crystal, space group, case, theory, remark, result
Ga2Al2NP3(11-20) surface, No. 160, d_slab = 7.3 Å, r²SCAN+D3(BJ), -, calculated smallest direct gap 2.080 eV
TiW4(110) surface, No. 87, d_slab = 14.9 Å, DFT (r2SCAN), -, work function 4.1 eV
Y4AsP2Sb, No. 65, -, MS-B86bl, doubtful: it includes the strain energy of another functional's geometry, enthalpy of mixing ΔH_mix from the Cmmm end members Y4As3Sb and Y4P3Sb 16.23 meV per atom
Ti3GeN2, P63/mmc, "neutral Ge vacancy, 48-atom cell", SG4, -, DOS within ~0.4 eV of EF 0.506 states/eV per atom
CrMn2AuN, No. 3, "antimony substituting for gold, 1/6 substitution", DFT (r2SCAN), -, DOS within ~0.4 eV of EF 0.415 states/eV per atom; cell spin magnetic moment 0.045 μ_B; maximum site-projected spin moment 3.601 μ_B
GaPO2S2, No. 1, "iodine substituting for sulfur (site 1 of 2), 1/12 substitution", r²SCAN0, doubtful, calculated largest spacing between adjacent energy levels near the Fermi level 2.574 eV
WIr2Al, -, "film, in (110) orientation,, ca. 10 Å thick, outermost aluminum exchanged for copper", DFT (r2SCAN), -, work function 5.0 eV
Ge5Si7, No. 3, "aluminum substituting for germanium (site 1 of 3), 1/10 substitution", DFT (r2SCAN), -, "a-axis length 5.523 Å; b-axis lattice constant 5.536 Å; cell parameter along the c axis 8.781 Å; ⟨dNN⟩ (dopant site, 4-fold coordination) 2.445 Å; volume change per atom 0.566 %"
ScHfNi, -, "film, in (001) orientation,, ~8 Å thick, indexed on the ordered crystal's axes, outermost Sc replaced by Lu", hybrid DFT (HSE06), "doubtful: the average over energy may be far from the value at the Fermi level itself, and can even change the other way", DOS within ~0.2 eV of EF 0.704 states/eV per atom
YbF3, -, "(010) film, about 10 Å thick, with Br for the outermost F", hybrid DFT (HSE06), doubtful: the result may owe much to the strain of another method's geometry; 4f levels left out, CBM depth below vacuum 5.4 eV
Pt2Ni, I41/amd, "(001) surface, 17.1 Å film", vdW-DF-C09, doubtful: it includes the strain energy of another functional's geometry, surface energy per unit area 2.9 J/m²
La5InTe4, I4/m, "Se substituting for Te, 1 in 16", DFT (LDA), -, DOS within ~0.4 eV of EF 0.476 states/eV per atom